Compound; Space group; System; Method; Remark; Result; expt.
Fe (elemental iron); Fm-3m, cubic; +2.4% shear strain between [001] and [110]; rVV10; -; net magnetic moment μ 0.89 μ_B/atom; unstrained Fe (cubic): saturation moment per atom 2.22 μB (low temperature)
B4PBiSb2; Pmm2, orthorhombic; -; AM05; -; near-Fermi-level density of states (DOS, window half-width ≈ 0.2 eV) 0.018 states/eV per atom; -
AgInSn; F-43m, cubic; -; MS-PBEl; -; formation energy -0.05 eV per atom; -
La2PdZnSb2O2; P-4m2, tetragonal; -; MACE-MPA-0 (machine-learned potential); without LO-TO splitting; highest Γ-point phonon frequency 378 cm⁻¹; -
AgPS; Pnma, orthorhombic; at 2 GPa; PBEsol; -; near-Fermi-level density of states (DOS, window half-width ≈ 0.4 eV) 0.067 states/eV per atom; -
alpha-zinc pyrovanadate; -; -; HSE06; -; "calculated minimum direct band gap 4.149 eV; directional harmonic mean hole mass ⟨1/m_h*⟩⁻¹ 2.028 m_e"; -
Ti6IrCu; Pm-3, cubic; -; SevenNet-l3i5 (machine-learned potential); -; formation energy -0.35 eV per atom; -
HfCu2Zn; P4/mmm; -; HSE06; -; elastic modulus C44 57.49 GPa; -
Zr4PbCdC2; P-6m2, hexagonal; -; MS-B86bl; -; formation energy -0.70 eV per atom; -
ordered Ta0.25Nb0.75B; Pm-3m, cubic; +1.6% uniaxial strain along [110]; SG4; -; cell volume per atom 12.0 Å³/atom; -
Y2TaNbO8; P2, monoclinic; -; SevenNet-l3i5 (machine-learned potential); without LO-TO splitting; highest Γ-point phonon frequency 780 cm⁻¹; -
Co4PdNi; Cm; -; PBEsol+DMFT; -; "long-time d-shell moment in the paramagnet (maximum over sites) 1.178 μB; maximum instantaneous local moment of a d shell 1.734 μB; mass enhancement m*/m 2.683"; -
Al7P4Sb3; R3; -2% biaxial strain in the (11-20) plane; PBEsol; -; electron effective mass m* 0.31 m_e; -
CrCuPd6; P4/mmm, tetragonal; -; MACE-MPA-0 (machine-learned potential); not the ground state; bulk elastic modulus 148 GPa; -
Sr4Co5Pd3Sn2Ge6; Fmm2; -; MACE-MPA-0 (machine-learned potential); without LO-TO splitting; highest Γ-point phonon frequency 226 cm⁻¹; -
In2O2ClBr; Pmm2; -; HSE06+D3; -; calculated bandgap energy 3.46 eV; -